HSE06 hybrid DFT predicts that a vacancy of Al in theta-Al2O3 (C2/m) (charge -1, spin 1, on the Al site with 4 O at a mean 1.77 Å, about C2h symmetry, nucleus: Al with 6 O at 1.85 to 2.02 Å, 1.89 Å from the atom with the most spin, mean of 4 alike) (remark: the isotropic part lacks core polarization) has an aluminum-27 A-tensor principal value closest to zero of -11.0 MHz, an intermediate-magnitude principal component of A(²⁷Al) of -12.9 MHz and a principal ²⁷Al hyperfine coupling of largest magnitude of -13.0 MHz.